Calculated properties

crystal & case & method & average transverse effective charge Z*$_{T}$ of Pr [e] & average transverse effective charge Z*$_{T}$ of Hf [e] & average transverse effective charge Z*$_{T}$ of O [e] \\
\hline
polar Pca2₁ HfO$_{2}$ containing Pr on 6.25% of cation sites together with compensating O-site vacancies on 1.56% of O sites & 0 GPa, Hf$_{30}$Pr$_{2}$O$_{63}$ quasirandom supercell, single configuration & r²SCAN+rVV10 & 4.17 & 5.18 & -2.60 \\
monoclinic (P21/c) HfO2 with Pr on 12.5% of the cation sites and compensating vacancies on 3.12% of the O sites & stress-free, one quasi-random Hf28Pr4O62 cell & r²SCAN+rVV10 & 4.12 & 5.09 & -2.56 \\